When NaH$_4$PO$_8$S (10-1) (space group P2$_1$) (top layer NaHO, then O, from the bulk band edges) is calculated with DFT-HSE06, the electron affinity (EA) is 0.84 eV.
When the (101) surface of AgCuHgSiSe4 (space group I-4) (ending in half a plane of Hg over Se, from the bulk band edges) is calculated with DFT-HSE06, the electron affinity (EA) is 4.71 eV.
We ran r2SCAN+rVV10 on Bi$_2$SeS$_2$ (010) (space group Immm) (top layer Bi$_2$SeS$_2$, then Bi$_2$SeS$_2$, from the bulk band edges) and found that its electron affinity (EA) is 4.25 eV.
We ran r2SCAN+rVV10 on Ca$_2$BaTe$_3$ (10-11) (space group P-3m1) (top layer a half layer of Ba, then Te, from the bulk band edges) and found that its electron affinity (EA) is 2.43 eV.
We ran DFT-HSE06 on PbFCl-type NdSF (101) (top layer S, then F, from the bulk band edges) (remark: 4f levels left out) and found that its electron affinity (EA) is 4.49 eV.
When TiNaRbO$_3$ (10-1) (space group C2/c) (top layer O, then RbNaTiO, from the bulk band edges) is calculated with DFT-HSE06, the electron affinity (EA) is 0.84 eV.
We ran r2SCAN+rVV10 on the (110) surface of BeCdSn2As4 (space group I-42m) (ending in half a plane of As over 2 Sn, from the bulk band edges) and found that its electron affinity (EA) is 4.51 eV.
We ran DFT-HSE06 on TiCuAgTe$_3$ (20-1) (space group C2/m) (top layer Te, then Te and TiTe, from the bulk band edges) and found that its electron affinity (EA) is 4.54 eV.
When chalcopyrite CaGeN$_2$ (101) (top layer a half layer of N, then Ca, from the bulk band edges) is calculated with DFT-HSE06, the electron affinity (EA) is -0.08 eV.
When the (101) surface plane of K$_2$PO$_3$F (potassium monofluorophosphate) (space group Pnma) (top layer 2 O, then K, from the bulk band edges) is calculated with DFT-HSE06, the electron affinity (EA) is 0.31 eV.
When CaK$_3$HP$_2$O$_8$ (100) (space group C2/m) (top layer O, then K, from the bulk band edges) is calculated with DFT-HSE06, the electron affinity (EA) is 1.05 eV.
When the (010) surface of BaBi2B4O10 (space group P21/c) (ending in O (out of BaBO2) over half a plane of O, O, BaBO (out of BaBO2) and B, from the bulk band edges) is calculated with DFT-r2SCAN, the electron affinity (EA) is 3.03 eV.
We ran DFT-r2SCAN on IrPtSr$_2$O$_6$ (100) (space group C2/m) (top layer Sr, then O, from the bulk band edges) (remark: The ionisation energy lies outside the usual range, so it may be wrong) and found that its electron affinity (EA) is 0.77 eV.
When Cs$_3$B$_{12}$H$_{12}$Br (01-12) (space group R-3m) (top layer a half layer of Cs, then 2 H, from the bulk band edges) is calculated with DFT-HSE06, the electron affinity (EA) is 0.09 eV.
When YNbO$_8$Se$_2$ (010) (space group Cmce) (top layer a half layer of O, then O, from the bulk band edges) is calculated with DFT-r2SCAN, the electron affinity (EA) is 4.31 eV.
We ran DFT-HSE06 on the (11-20) surface of Ba3CaPdO6 (space group R-3c) (ending in 2 Ba over 2 O, from the bulk band edges) and found that its electron affinity (EA) is 0.67 eV.
When the (01-12) surface of AgCoF3 (space group R-3c) (ending in AgF over F, from the bulk band edges) is calculated with DFT-HSE06, the electron affinity (EA) is 3.59 eV.
We ran DFT-HSE06 on the (102) surface of SrZnO2 (space group Pnma) (ending in SrO over Sr, from the bulk band edges) and found that its electron affinity (EA) is 0.84 eV.
We ran DFT-HSE06 on Zn$_4$OS$_3$ (110) (space group P-43m) (top layer Zn$_2$OS, then Zn, from the bulk band edges) and found that its electron affinity (EA) is 3.98 eV.
We ran DFT-r2SCAN on the (210) surface plane of BaSeO$_4$ (barium selenate) (space group Pnma) (top layer O, then O and 2 O, from the bulk band edges) and found that its electron affinity (EA) is 3.22 eV.
We ran r2SCAN+U on WNiDyNaO$_6$ (001) (space group P2$_1$) (top layer a half layer of Na$_2$O$_2$, then 2 O, from the bulk band edges) (remark: 4f levels left out) and found that its electron affinity (EA) is 1.74 eV.
When the (011) surface of Ir3Si5 (space group P21/c) (ending in Si over half a plane of Si, half a plane of Ir4Si2, Ir, half a plane of Si, Si, Si and IrSi, from the bulk band edges) is calculated with DFT-r2SCAN, the electron affinity (EA) is 3.99 eV.
When Al$_3$AgAs$_2$Se$_2$ (114) (space group P-4m2) (top layer Al3AgAs2Se2, then Al3AgAs2Se2, from the bulk band edges) is calculated with DFT-r2SCAN, the electron affinity (EA) is 3.81 eV.
When the (100) surface plane of La$_2$(SO$_4$)$_3$ (lanthanum sulfate) (space group C2/c) (top layer a half layer of O, then S, from the bulk band edges) is calculated with DFT-r2SCAN, the electron affinity (EA) is 4.24 eV.